First-principles data

cubic Rb$_{2}$MnHgCl$_{6}$ (Fm-3m, no. 225), (100) surface plane, t$_{film}$ = 14.4 Å
functional: hybrid DFT (HSE06)
remark: not the ground state
ionization potential: 6.81 eV

Ca2HfPt4Ga3 (P-4m2), neutral Pt vacancy (site 1 of 3), 30-atom cell
functional: DFT (PBEsol)
density of states within about 0.4 eV of the Fermi level: 0.539 states/eV per atom

monoclinic Cd$_{2}$SnO$_{4}$ (C2/m, no. 12), (110) surface plane, t$_{film}$ = 12.5 Å
functional: DFT (LDA)
computed band gap: 0.75 eV

D019 WIr$_{3}$, substitutional silver impurity at the tungsten site (Ag$_\text{W}$), 1 out of 6
functional: TASK
density of states within about 0.4 eV of the Fermi level: 0.506 states/eV per atom